{"compound": "GeSb2S4", "system": "sheet", "method": "LDA", "remark": "doubtful: the gap is so narrow that the bands may be crossed or inverted", "calculated smallest valence-to-conduction band gap at the same k-point [eV]": 0.378}
{"compound": "TiS (titanium(II) sulfide)", "space_group": "P-6m2", "method": "PBE", "remark": "doubtful", "density of states N(E) averaged over approximately E_F ± 0.2 eV [states/eV per atom]": 0.202}
{"compound": "zincblende aluminium phosphide", "space_group": "F-43m", "method": "PBEsol", "effective mass of electrons [m_e]": 0.32}
{"compound": "Pt3CoSi4", "space_group": "Pm", "system": "under +1.5% shear between [010] and [001]", "method": "SevenNet-l3i5 (machine-learned potential)", "strain energy [meV atom⁻¹]": 0.215, "shearing stress [GPa]": 0.671}
{"compound": "In6GaAlP8", "space_group": "Pm", "method": "PET-OMAD-S (machine-learned potential)", "polycrystalline shear modulus in the Voigt-Reuss-Hill approximation [GPa]": 32.62, "Hill-averaged Young's modulus [GPa]": 84.48}
{"compound": "half-Heusler MnIrSb", "method": "PBE", "magnetic moment per atom [μB per atom]": 1.00, "experiment": "saturation moment per atom = 1.27 μB (C1_b half-Heusler)"}
{"compound": "PdPtFe2", "space_group": "Cmmm", "system": "in the unit cell of Fe2PtNi", "method": "PBEsol", "calculated E_g [eV]": 0.00}
{"compound": "AlGaIn2O6", "space_group": "P-6m2", "method": "PBE+D3(BJ)-ATM", "remark": "without LO-TO splitting", "highest phonon wavenumber at q = 0 (without LO–TO splitting) [cm-1]": 710}
{"compound": "WHfO5", "space_group": "I4mm", "system": "under an applied pressure of 6 GPa", "method": "PBE", "relative volume variation [%]": -4.543}
{"compound": "Ti3SrBa2O9", "space_group": "Cmmm", "system": "under biaxial strain of +1.5% in the (001) plane", "method": "PBEsol", "unit-cell parameter a [Å]": 5.675, "b lattice parameter [Å]": 17.00, "length of lattice vector c [Å]": 3.911, "ρ [g cm⁻³]": 5.719, "mean nearest-neighbor separation [Å]": 2.141, "minimum first-shell coordination distance d_min of O [Å]": 1.956}
{"compound": "Pb3ZrHf2O9", "space_group": "Amm2", "method": "r2SCANh", "calculated smallest valence-to-conduction band gap at the same k-point [eV]": 4.005}
{"compound": "GaZn3", "space_group": "Immm", "system": "+2% (001) biaxial strain, out-of-plane dimension fixed", "method": "MACE-MPA-0 (machine-learned potential)", "strain energy [meV atom⁻¹]": 5.042, "average in-plane stress (σ_xx + σ_yy)/2 (tensile > 0) [GPa]": 2.310}
{"compound": "Zn2Mg3O5", "space_group": "R-3m", "method": "SevenNet-l3i5+D3(BJ) (machine-learned potential)", "K_0 [GPa]": 161}
{"compound": "Ti3BaO6", "space_group": "P4/mmm", "method": "PBEsol", "magnetic moment per atom [μB per atom]": 0.17}
{"compound": "NbTaO5", "space_group": "Pmc2_1", "system": "uniaxially strained by +0.75% along [010]", "method": "PBE", "volume per atom [Å3/atom]": 17.9}
{"compound": "ZrSc2PbO6", "space_group": "R32", "method": "TPSS", "volume per atom [Å3/atom]": 12.9}
{"compound": "1T-WSe2", "space_group": "P-3m1", "method": "GFN1-xTB (tight binding)", "K_0 [GPa]": 62, "experiment": "WSe2 (P63/mmc): bulk modulus = 72 GPa"}
{"compound": "A15 OsMo3", "space_group": "Pm-3n", "method": "PBEsol", "lowest optical-branch frequency at the BZ center (negative for an imaginary mode) [cm-1]": 92.11}
{"compound": "In2CdLi", "space_group": "F-43m", "method": "revPBE", "E_form [eV/atom]": -0.11}
{"compound": "Ga2CaP2", "space_group": "P6_3/mmc", "system": "+2.4% (0001) biaxial strain, out-of-plane dimension fixed", "method": "PBE", "mean nearest-neighbor separation [Å]": 2.588, "minimum first-shell coordination distance d_min of Ca [Å]": 2.971, "longest Ca bond length in the first coordination shell [Å]": 2.971}
{"compound": "GeSiC2", "space_group": "R3m", "system": "at 1 GPa", "method": "PBE+D3(BJ)", "unit-cell parameter a [Å]": 3.153, "length of lattice vector c [Å]": 20.14, "ρ [g cm⁻³]": 3.583, "mean nearest-neighbor separation [Å]": 1.824, "minimum first-shell coordination distance d_min of Si [Å]": 1.822, "longest Si bond length in the first coordination shell [Å]": 1.822}
{"compound": "ZrSe2 (zirconium diselenide)", "system": "atomically thin sheet", "method": "PBE0@PBE", "calculated E_g [eV]": 1.89}
{"compound": "Hf2SrSnO6", "space_group": "P4/mmm", "method": "LDA", "reciprocal of the direction-averaged inverse hole effective mass [m_e]": 0.484}
{"compound": "TiSnPb2O6", "space_group": "Pmm2", "system": "under +6.75% shear between [100] and [010]", "method": "GW (G0W0@PBEsol)", "calculated E_g [eV]": 3.17}
{"compound": "In3Ga2Al2P7", "space_group": "R3m", "system": "+1.2% biaxial strain in the (10-10) plane", "method": "LDA", "reciprocal of the direction-averaged inverse hole effective mass [m_e]": 0.210, "strain energy [meV atom⁻¹]": 2.940, "average in-plane stress (σ_xx + σ_yy)/2 (tensile > 0) [GPa]": 1.819}
{"compound": "AlGaInP3", "space_group": "P3m1", "method": "GFN1-xTB (tight binding)", "lowest optical-branch frequency at the BZ center (negative for an imaginary mode) [cm-1]": 50.04}
{"compound": "Sn2Pb2Au", "space_group": "Ccc2", "system": "under biaxial strain of +1% in the (001) plane", "method": "PBEsol", "volume per atom [Å3/atom]": 26.8}
{"compound": "ZrTaC2", "space_group": "P4/mmm", "system": "+6.75% shear strain between [001] and [110]", "method": "PBE", "density of states N(E) averaged over approximately E_F ± 0.2 eV [states/eV per atom]": 0.286, "average v_F [10⁵ m/s]": 7.358, "strain energy [meV atom⁻¹]": 29.49, "shearing stress [GPa]": 11.90}
{"compound": "HfZrVGeO8", "space_group": "I-4", "method": "PBE", "density of states N(E) averaged over approximately E_F ± 0.4 eV [states/eV per atom]": 0.159, "spin polarization around the Fermi energy [%]": 98.61, "largest local spin magnetic moment μ_spin [μ_B]": 1.023}
{"compound": "ReSeTe", "system": "atomically thin sheet", "method": "PBE", "remark": "doubtful", "work function [eV]": 3.53}
{"compound": "SnSi4Ge5", "space_group": "R3m", "method": "PET-OMat-S (machine-learned potential)", "remark": "without LO-TO splitting", "highest phonon wavenumber at q = 0 (without LO–TO splitting) [cm-1]": 390}
{"compound": "ScGaN2", "space_group": "R-3m", "method": "PBEsol", "effective mass of electrons [m_e]": 0.48}